DFT results

HfRu5Al4 (P4/mmm) (at 5 GPa) was studied in GGA-PBEsol, where its electronic density of states near the Fermi level (within about 0.2 eV) equals 0.762 states/eV per atom.
Within MACE-MPA-0 (machine-learned potential), SnIn2GeTe4 (P1) is found to have an isotropic aggregate V_S of 1.658 km/s and an elastic-constant Debye temperature T_D of 176.7 K.